r2SCAN meta-GGA predicts that Sr6Gd12Al12O41 [Cm] has a computed band-gap energy of 0.62 eV.